DFT results

formula, symmetry, case, theory, remark, A_iso(²⁹Si) [MHz], anisotropic ²⁹Si hyperfine constant b (A∥ = a + 2b) [MHz]
diamond cubic silicon, No. 227, "tin–zinc defect pair (Sn_Si–Zn_Si), charge -1, spin 1/2, about C3v symmetry, nucleus: Si with 4 Si at 2.35 to 2.36 Å, 7.67 Å from the atom with the most spin, mean of 3 alike", HSE06, the isotropic part lacks core polarization, -9.13, -1.77
4H-silicon carbide, -, "titanium–vacancy defect pair (Ti_Si–V_Si), 4H polytype, charge -3, spin 1/2, on the hexagonal site of Si and the quasi-cubic site of Si, about C1 symmetry, nucleus: Si with 4 C at 1.83 to 1.91 Å, 1.83 Å from the atom with the most spin, the lower in isotropic coupling's size of 2 such", HSE06, the isotropic part lacks core polarization, 30.9, 0.97
low quartz (silica), -, "nitrogen–phosphorus defect pair (N_O–P_Si), charge -1, spin 1/2, about C1 symmetry, nucleus: Si with 4 O at 1.61 to 1.62 Å, 3.03 Å from the atom with the most spin", DD-PBE0 on HSE06 geometries, this charge is never the stable one; the isotropic part lacks core polarization, -22.4, -1.17
β-silicon nitride, No. 176, "titanium–vacancy defect pair (Ti_Si–V_N), charge -3, spin 1, on the N site with 3 Si at a mean 1.74 Å, about Cs symmetry, nucleus: Si with 4 N at 1.71 to 1.75 Å, 5.14 Å from the atom with the most spin, mean of 2 alike", PBEsol on HSE06 geometries, the ground state is unsure; the isotropic part lacks core polarization, -9.41, -0.32
zincblende SiGe, -, "germanium–silicon divacancy (V_Ge–V_Si), an ordered alloy, charge -1, spin 1/2, about C1 symmetry, nucleus: Si with 3 Ge at 2.47 to 2.61 Å and 2 Si at 2.78 to 2.82 Å, 4.41 Å from the atom with the most spin", PBEsol on HSE06 geometries, "the ground state is unsure; sensitive to the k-mesh; rough, as it's sensitive to the k-mesh; the isotropic part lacks core polarization", -182, 1.08